DFT results

[hybrid DFT (HSE06)] orthorhombic La2 Mg1 Se1 Te3 [No. 62]: energy of formation = -1.67 eV/atom
[DFT (r2SCAN)] tetragonal Pt2 Ta1 W2 [No. 123]: energy of formation = -0.30 eV/atom
[DFT (r2SCAN)] Mg5RhPd5Pb [P4/mmm]: energy of formation = -0.58 eV/atom
[DFT (r2SCAN)] CsPd6Te2 [P4/mmm]: energy of formation = -0.35 eV/atom
[DFT (r2SCAN)] Li3FeN2 [Ibam]: energy of formation = -0.56 eV/atom
[r²SCAN+rVV10] rhombohedral As1 K1 S2 [No. 148]: energy of formation = -0.75 eV/atom
[DFT (r2SCAN)] Ba3In2WO9 [P-3m1]: energy of formation = -2.61 eV/atom
[DFT (r2SCAN)] tetragonal Cu1 H1 Zr1 [No. 129]: energy of formation = -0.36 eV/atom
[DFT (r2SCAN)] monoclinic Al2 Ga1 O10 Sc3 Zn1 [No. 15]: energy of formation = -3.16 eV/atom
[DFT (PBEsol)] cubic Al2 Hf1 Li1 [No. 225]: energy of formation = -0.10 eV/atom
[DFT (r2SCAN)] monoclinic Ca3 Hf4 O12 Sr1 [No. 6]: energy of formation = -3.65 eV/atom
[DFT (r2SCAN)] CrAsO4 [Pnma]: energy of formation = -1.77 eV/atom; vs measured: CrAsO4 (phase not stated): formation enthalpy -1062.1 kJ/mol (298.15 K)
[DFT (r2SCAN)] Zr2Tl2C [P-3m1]: energy of formation = -0.51 eV/atom
[DFT (r2SCAN)] hexagonal B4 Si1 Ta3 [No. 187]: energy of formation = -0.67 eV/atom
[DFT (r2SCAN)] cubic Ga1 Ir8 Si3 Zn4 [No. 221]: energy of formation = -0.46 eV/atom
[HSEsol] Na3LiF4 [Pm-3m]: energy of formation = -2.84 eV/atom
[DFT (r2SCAN)] orthorhombic B8 Cr1 Ru1 [No. 18]: energy of formation = -0.16 eV/atom
[DFT (r2SCAN)] cubic Be1 Co6 Ta1 [No. 225]: energy of formation = 0.08 eV/atom
[DFT (r2SCAN)] monoclinic La7 N32 Nb16 [No. 6]: energy of formation = -1.29 eV/atom
[DFT (r2SCAN)] Si3CO4 [Cmcm]: energy of formation = -2.27 eV/atom
[DFT (r2SCAN)] orthorhombic Nb1 Pd2 Pt1 [No. 59]: energy of formation = -0.56 eV/atom
[DFT (r2SCAN)] hexagonal Li6 Mg1 Te4 [No. 186]: energy of formation = -1.10 eV/atom
[r²SCAN+rVV10] monoclinic Cs1 Mg1 S1 Sc1 Se2 [No. 11]: energy of formation = -1.77 eV/atom
[hybrid DFT (HSE06)] hexagonal O5 Ta2 [No. 194]: energy of formation = -2.91 eV/atom; vs measured: O5 Ta2 (phase not stated): formation enthalpy -2031.8 kJ/mol
[DFT (PBEsol)] CuAl2-type Cr2B: energy of formation = -0.42 eV/atom
[DFT (r2SCAN)] hexagonal B2 Ge1 Hf2 [No. 194]: energy of formation = -0.85 eV/atom
[r²SCAN+U] cubic Mn7 O8 [No. 225]: energy of formation = -1.97 eV/atom
[r²SCAN+U+rVV10] trigonal F2 V1 [No. 164]: energy of formation = -2.89 eV/atom
[r²SCAN+rVV10] monoclinic In2 S2 Se1 [No. 9]: energy of formation = -0.69 eV/atom
[r²SCAN+rVV10] monoclinic Bi1 F13 O3 Zn7 [No. 4]: energy of formation = -2.33 eV/atom
[DFT (r2SCAN)] rhombohedral Al12 Zr1 [No. 148]: energy of formation = -0.09 eV/atom
[DFT (r2SCAN)] Ti3Mo2Tc2 [Cmcm]: energy of formation = -0.35 eV/atom